InGa3O6 in Cm | r2SCAN meta-GGA (remark: signs depend on the cell's orientation) | piezoelectric modulus d11 -5.7 pC/N | piezoelectric modulus d12 -10.4 pC/N | piezoelectric modulus d13 -0.7 pC/N | piezoelectric modulus d15 12.4 pC/N | piezoelectric modulus d24 41.2 pC/N | piezoelectric modulus d26 -5.4 pC/N